First-principles data

[crystal optics for second-harmonic generation (r2SCAN+rVV10's bands, shifted to HSE06's gap)] chalcopyrite GaLiTe2 in I-42d, tetragonal, wavelength: 1550: birefringence at 1550 nm = 0.099, short-wavelength phase-matching limit of the SHG output = 774 nm